First-principles data

## MnCr$_{2}$GeSe$_{6}$ [R3, No. 146], Cr$_\text{i}^{0}$, 30-atom cell, from the pure elements
DFT-r2SCAN results
formation energy: -1.4 eV

## indium gallium aluminum nitride (InGaAl2N4) [I-42m], In_Al (q = 0), 40-atom simulation cell, with respect to the elemental phases
DFT (LDA) results
remark: doubtful: it includes the strain energy of another functional's geometry
formation energy: 3.1 eV

## Ti2WMoS8 [Pmm2], neutral S vacancy (next to 2 Ti and 1 W), 24-atom cell, from the pure elements
PET-MAD-S 1.6 (machine-learned potential) results
remark: doubtful: it includes the strain energy of another functional's geometry
formation energy: 2.3 eV

## Hg2AsCl2 [C2/m], neutral Hg vacancy (next to 1 As and 1 Cl), 40-atom cell, from the pure elements
r2SCAN+D3(BJ) results
remark: doubtful: it includes the strain energy of another functional's geometry
formation energy: 3.5 eV

## Zn$_{8}$SSe$_{7}$ [P3m1, No. 156], V$_\text{Zn}^{0}$ (site 8 of 8), 48-atom cell, from the pure elements
PET-OMat-S (machine-learned potential) results
formation energy: 3.2 eV

## SrGa$_{2}$Se$_{2}$Te$_{2}$ [Cccm, No. 66], V$_\text{Ga}^{0}$, 28-atom cell, from the pure elements
DFT-r2SCAN results
remark: doubtful: it includes the strain energy of another functional's geometry
formation energy: 3.1 eV

## indium gallium phosphide (In$_{7}$GaP$_{8}$) [Fmm2, No. 42], P$_\text{In}^{0}$ (site 1 of 3), 32-atom cell, from the pure elements
DFT-r2SCAN results
formation energy: 2.8 eV

## Au7Ag3 [P-1], neutral Au vacancy (site 2 of 4), 30-atom cell, Ag-rich
r2SCAN+D4 results
remark: doubtful: it includes the strain energy of another functional's geometry
formation energy: 0.8 eV

## titanium cobalt nickel silicide (TiCo$_{2}$NiSi$_{5}$) [P3m1, No. 156], Ni$_\text{Co}^{0}$ (next to 5 Si and 3 Ti), 36-atom cell, from the pure elements
MACE-MPA-0 (machine-learned potential) results
formation energy: 0.1 eV

## intermetallic NiCuAl$_{4}$ [P$\bar{3}$m1, No. 164], V$_\text{Al}^{0}$ (12-fold site), 24-atom cell, from the pure elements
DFT (LDA) results
remark: doubtful: it includes the strain energy of another functional's geometry
formation energy: 1.5 eV

## In$_{6}$NAs$_{5}$ [P3m1, No. 156], In$_\text{As}^{0}$ (site 5 of 5), 36-atom cell, from the pure elements
PET-OMAD-S (machine-learned potential) results
formation energy: 2.0 eV

## Nb4InGaB2 [P-6m2], neutral B vacancy, 32-atom cell, from the pure elements
MS1 results
remark: doubtful: it includes the strain energy of another functional's geometry
formation energy: 3.1 eV

## gallium(III) antimonide (GaSb), Ar$_\text{i}^{0}$, 32-atom cell, Sb-rich
DFT-PBEsol results
formation energy: 2.9 eV

## Pt6PdAl [P4/mmm], neutral Pt-on-Al antisite, 32-atom cell, from the pure elements
DFT-r2SCAN results
formation energy: 2.9 eV

## barium copper chromium telluride (BaCuCrTe$_{3}$) [P2$_{1}$/m, No. 11], Te$_\text{i}^{0}$, 24-atom cell, from the pure elements
PET-OMat-S (machine-learned potential) results
formation energy: 0.8 eV

## TiSnPt2Se8 [C2/m], neutral Se vacancy (site 4 of 4), 24-atom cell, from the pure elements
PET-OMat-S (machine-learned potential) results
remark: doubtful: it includes the strain energy of another functional's geometry
formation energy: 0.8 eV

## barium palladium copper phosphide (Ba$_{2}$PdCuP$_{2}$) [P$\bar{6}$m2, No. 187], V$_\text{Pd}^{0}$, 24-atom cell, from the pure elements
N12 results
remark: doubtful: it includes the strain energy of another functional's geometry
formation energy: 1.3 eV

## titanium niobium germanide (Ti$_{3}$NbGe$_{8}$) [C222, No. 21], V$_\text{Ge}^{0}$ (next to 5 Ge, 1 Nb and 4 Ti), 24-atom cell, from the pure elements
DFT-PBEsol results
formation energy: 1.9 eV

## Bi$_{2}$Sb$_{4}$Se$_{4}$Te$_{5}$ [P1, No. 1], V$_\text{Sb}^{0}$ (site 2 of 4), 30-atom cell, from the pure elements
SevenNet-l3i5+D3(BJ) (machine-learned potential) results
formation energy: 0.9 eV

## MoRuRhCo [Pm], neutral Ru vacancy (next to 2 Co, 4 Mo, 4 Rh and 2 Ru), 32-atom cell, from the pure elements
DFT-HSE06 results
remark: doubtful: it includes the strain energy of another functional's geometry
formation energy: 2.8 eV

## intermetallic Au$_{5}$Ag [P4/mmm, No. 123], V$_\text{Au}^{0}$ (site 3 of 3), 24-atom cell, Ag-rich
DFT-PBEsol results
formation energy: 0.8 eV

## intermetallic TiNb$_{2}$Ru$_{4}$Al [R$\bar{3}$m, No. 166], Ru$_\text{Al}^{0}$, 32-atom cell, from the pure elements
DFT-HSE06 results
remark: doubtful: it includes the strain energy of another functional's geometry
formation energy: 2.8 eV

## titanium hafnium molybdenum carbide (Ti$_{2}$Hf$_{2}$MoC$_{5}$) [R$\bar{3}$m, No. 166], V$_\text{C}^{0}$ (next to 3 Hf and 3 Mo), 40-atom cell, from the pure elements
DFT-r2SCAN results
formation energy: 0.3 eV

## barium strontium vanadium oxide (Ba$_{2}$SrV$_{2}$O$_{8}$) [R$\bar{3}$m, No. 166], Sr$_\text{i}^{0}$, 26-atom cell, from the pure elements
DFT-HSE06 results
remark: doubtful: it includes the strain energy of another functional's geometry
formation energy: 4.6 eV